DFT results

Formula, Symmetry, Functional, Remark, "E_mix (ref. TiIr₃ and NbIr₃, both Pm3̄m) [meV/atom]"
Ti₂NbIr₉, No. 164, TPSS, doubtful: it includes the strain energy of another functional's geometry, -8.191